Calculated properties

Ti3Pd3GeSi2 (P-62m), -1.2% biaxial strain parallel to (0001) | PET-OMat-S (machine-learned potential) | volume: 15.2 Å³ per atom
Mo2GaC MAX phase, +2.4% biaxial strain in (0001), no Poisson relaxation | r2SCAN+rVV10 | density of states within about 0.2 eV of the Fermi level: 0.568 states/eV per atom
Ge2Sb2S5 (Cm) | PET-MAD-S 1.6 (machine-learned potential) | volume: 25.0 Å³ per atom
BaMg2Bi2 (P-3m1), -3% biaxial strain parallel to (0001) | GGA-PBE | calculated smallest direct gap: 0.467 eV
BN (P6_3/mmc), +1% biaxial strain in (0001), no Poisson relaxation | LDA | mean electron mass: 0.48 electron masses
rutile SnO2 (P4_2/mnm), -1% biaxial strain parallel to (110) | r²SCAN | strain normal to the (110) plane: 0.392 %
AgIn2 (C2/m) | GGA-PBEsol | density of states within about 0.2 eV of the Fermi level: 0.311 states/eV per atom | mean Fermi velocity: 10.55 10⁵ m/s
SrInGe (Pnma), +1% uniaxial strain along [100] | GGA-PBE | density of states within about 0.4 eV of the Fermi level: 0.355 states/eV per atom | energy relative to the unstrained cell: 0.570 meV/atom | uniaxial stress, positive in tension: 0.614 GPa
Fe3CoPtNi (P4mm), +1% biaxial strain in the (001) plane | GGA-PBEsol | net moment: 1.82 μB per atom
NbWS3Se (P3m1), -1% biaxial strain parallel to (0001) | PBE+D3(BJ) | density of states within about 0.2 eV of the Fermi level: 0.456 states/eV per atom | energy relative to the unstrained cell: 3.355 meV/atom | mean in-plane stress, positive in tension: -2.613 GPa
SrAl6ZrO12 (C2), -3% biaxial strain in (100), no Poisson relaxation | GGA-PBE | mean electron mass: 2.48 electron masses
PtSSe (C2/m), -1.5% strain along [001], no Poisson relaxation | PBE+D3(BJ) (remark: doubtful) | density of states within about 0.2 eV of the Fermi level: 0.137 states/eV per atom